{"formula": "a-SiO2 with an OH site density of 4.1 sites/nm²", "case": "reaction O-[C8H11O2Si]* + HfCl4 → O-HfCl3* + [C8H11O2Si]Cl at a full inhibitor layer of trimethoxy(phenyl)silane (bound by SiPh(OMe)3 + H* → SiC8H11O2* + CH4O; 2.1 per nm²), less one molecule per cell,, cell footprint 1.45 nm², gas pressure set to 10 Pa", "xc": "transition-state theory on ωB97M-V//r²SCAN+rVV10", "remark": "not checked against measurements; one patch of a glass that a learned potential made; the reference layer relaxed to a lower form; the slab has a lower form; with estimated vibrations", "log10 of the first-order rate constant for reaction of the adsorbed species, in s⁻¹, at 250 °C": -9.9}